First-principles data

HSE06 run on Sr2TiSnO6 [P4/mmm], at 8 GPa finished: theoretical minimum direct band gap = 4.801 eV
GLLB-SC run on monoclinic ordered WSe₁.₂₅S₀.₇₅ [Cm, monoclinic], (100) biaxial strain, ε = -3.6% finished: theoretical minimum direct band gap = 1.528 eV